Calculated properties

r2SCAN ΔSCF on r2SCAN+rVV10 geometries predicts that a surface Cu atom (bonded to 9 Cu, and to Ta of the adsorbate; 0.1 Å below the adsorbate-free surface's top heavy atom) beside the adsorbed product of the step TaCl5 → TaCl4* + Cl* on clean Cu(111) surface (areal coverage of 1.14 per square nanometer) (remark: its lab check passed, but had no case like this; the product may have lower forms) has a BE(Cu 2p3/2) relative to the Fermi edge with single-line experimental calibration of 933.22 eV, a ΔBE(Cu 2p3/2) vs. the substrate peak of 0.42 eV, a Cu 2p3/2 XPS shift due to initial-state effects, measured from the substrate's own peak of 0.85 eV and a Cu 2p3/2 core-level shift from the substrate line (final-state part only) of -0.43 eV.